{"formula": "Sr3RhO6", "sg": "R-3", "xc": "DFT-r2SCAN", "nearest neighbours (Rh–O) [Å]": 1.94, "nearest neighbours (Sr–O) [Å]": 2.46}
{"formula": "Y4TiRh5", "sg": "P4/mmm", "xc": "DFT-r2SCAN", "nearest neighbours (Ti–Rh) [Å]": 2.72, "nearest neighbours (Y–Rh) [Å]": 2.91}
{"formula": "CaZnP14", "sg": "Pnma", "xc": "DFT-r2SCAN", "nearest neighbours (P–P) [Å]": 2.19, "nearest neighbours (Zn–P) [Å]": 2.39, "nearest neighbours (Ca–P) [Å]": 2.87}
{"formula": "Ac2Fe2Ge2N", "sg": "C2/m", "xc": "DFT-r2SCAN", "nearest neighbours (Fe–N) [Å]": 1.87, "nearest neighbours (Fe–Ge) [Å]": 2.46, "nearest neighbours (Ac–N) [Å]": 2.80}
{"formula": "cubic double perovskite Ba2ScOsO6", "xc": "DFT-r2SCAN", "nearest neighbours (Os–O) [Å]": 1.97, "nearest neighbours (Sc–O) [Å]": 2.11, "nearest neighbours (Ba–O) [Å]": 2.88}
{"formula": "HfZr3C2Sb2", "sg": "P3m1", "xc": "DFT-r2SCAN", "nearest neighbours (Hf–C) [Å]": 2.30, "nearest neighbours (Zr–C) [Å]": 2.33, "nearest neighbours (Hf–Sb) [Å]": 2.98, "nearest neighbours (Zr–Sb) [Å]": 3.01}
{"formula": "tetragonal Ca3Mn2O7", "xc": "r2SCAN+U", "nearest neighbours (Mn–O) [Å]": 1.86, "nearest neighbours (Ca–O) [Å]": 2.27}
{"formula": "Rb3PuF6", "sg": "C2", "xc": "r2SCAN+U", "nearest neighbours (Pu–F) [Å]": 2.28, "nearest neighbours (Rb–F) [Å]": 2.72}
{"formula": "VFeRhPd", "sg": "P4mm", "xc": "DFT-r2SCAN", "nearest neighbours (Fe–Rh) [Å]": 2.58, "nearest neighbours (V–Rh) [Å]": 2.65, "nearest neighbours (Fe–Pd) [Å]": 2.67}
{"formula": "Sr5Si3", "sg": "I4/mcm", "xc": "DFT-r2SCAN", "nearest neighbours (Si–Si) [Å]": 2.45, "nearest neighbours (Sr–Si) [Å]": 3.27}
{"formula": "K3CuCl5", "sg": "I422", "xc": "r2SCAN+U+rVV10", "nearest neighbours (Cu–Cl) [Å]": 2.23, "nearest neighbours (K–Cl) [Å]": 3.09}
{"formula": "melilite-type Ca2MgGe2O7", "xc": "DFT-r2SCAN", "nearest neighbours (Ge–O) [Å]": 1.72, "nearest neighbours (Mg–O) [Å]": 1.92, "nearest neighbours (Ca–O) [Å]": 2.40}
{"formula": "Cu3Ti2Nb2O12", "sg": "C2/m", "xc": "r2SCAN+U", "nearest neighbours (Cu–O) [Å]": 1.95, "nearest neighbours (Ti–O) [Å]": 1.97, "nearest neighbours (Nb–O) [Å]": 1.98}
{"formula": "Ag4CuCl7", "sg": "Cm", "xc": "r2SCAN+rVV10", "nearest neighbours (Cu–Cl) [Å]": 2.27, "nearest neighbours (Ag–Cl) [Å]": 2.48}
{"formula": "CoPtIrO6", "sg": "P-31c", "xc": "r2SCAN+U", "nearest neighbours (Ir–O) [Å]": 1.94, "nearest neighbours (Pt–O) [Å]": 2.00, "nearest neighbours (Co–O) [Å]": 2.11}
{"formula": "Mg2Ni2In", "sg": "Immm", "xc": "DFT-r2SCAN", "nearest neighbours (Ni–Ni) [Å]": 2.33, "nearest neighbours (Ni–In) [Å]": 2.55, "nearest neighbours (Mg–Ni) [Å]": 2.70}
{"formula": "CsTl2PuCl6", "sg": "P21/c", "xc": "r2SCAN+U", "nearest neighbours (Pu–Cl) [Å]": 2.73, "nearest neighbours (Tl–Cl) [Å]": 3.14, "nearest neighbours (Cs–Cl) [Å]": 3.37}
{"formula": "La(OH)2I", "sg": "P21/m", "xc": "DFT-r2SCAN", "nearest neighbours (O–H) [Å]": 0.97, "nearest neighbours (La–O) [Å]": 2.45, "nearest neighbours (H–I) [Å]": 2.88}
{"formula": "ScCo2RhC", "sg": "P4/mmm", "xc": "DFT-r2SCAN", "nearest neighbours (Co–C) [Å]": 1.91, "nearest neighbours (Rh–C) [Å]": 2.06, "nearest neighbours (Sc–Rh) [Å]": 2.70}
{"formula": "Y2Ti4Zn3N3", "sg": "C2/c", "xc": "DFT-r2SCAN", "nearest neighbours (Ti–N) [Å]": 2.06, "nearest neighbours (Y–N) [Å]": 2.41, "nearest neighbours (Zn–Zn) [Å]": 2.70}
{"formula": "Sr3Au3Ga8", "sg": "C2/m", "xc": "DFT-r2SCAN", "nearest neighbours (Au–Ga) [Å]": 2.62, "nearest neighbours (Ga–Ga) [Å]": 2.68, "nearest neighbours (Sr–Ga) [Å]": 3.17, "nearest neighbours (Sr–Au) [Å]": 3.28}
{"formula": "CuMn3I8", "sg": "C2/m", "xc": "r2SCAN+U+rVV10", "nearest neighbours (Cu–I) [Å]": 2.69, "nearest neighbours (Mn–I) [Å]": 2.87}
{"formula": "CaSnS3", "sg": "P21/c", "xc": "r2SCAN+rVV10", "nearest neighbours (Sn–S) [Å]": 2.34, "nearest neighbours (Ca–S) [Å]": 2.81}
{"formula": "SrMgV(PO4)2", "sg": "P-1", "xc": "r2SCAN+U", "nearest neighbours (P–O) [Å]": 1.51, "nearest neighbours (Mg–O) [Å]": 2.00, "nearest neighbours (V–O) [Å]": 2.08, "nearest neighbours (Sr–O) [Å]": 2.52}